First-principles data

When a Si dangling bond (backed by two C and one N) near the interface of nitrided SiO2 on 4H-SiC(11-20) (0.6 Å into the 4H-SiC from interface 1, total charge 0, reaction: Si-H + NH3 → Si-NH2 + H2) is calculated with r2SCAN+rVV10 (remark: one path at one site in one model; a lower spin state wasn't relaxed; not checked against measurements), the energy of the transition state relative to the neutral passivated site alone and NH3 in the gas is 3.99 eV.